Simulation summary

Within HSE06 on r²SCAN geometries, an O atom (of a hydroxyl; neighbours Zn at 2.21 Å (which has 4 O), In at 2.26 Å (6 O), In at 2.43 Å (6 O); H at 0.973 Å; 0.97 Å from the defect) at interstitial H (charge +1; as a hydroxyl; nearest metals Zn at 2.6 Å, In at 2.6 Å, In at 2.7 Å, Ga at 3.3 Å and Ga at 3.6 Å) in low-density amorphous structure of InGaZnO$_4$ at 4.75 grams per cubic centimetre (remark: such values missed their lab check; a learned potential made the glass; includes a lasting rearrangement of the glass) is found to have a nuclear quadrupole coupling constant C_Q of ¹⁷O of -5.36 MHz and an EFG tensor asymmetry of 0.50.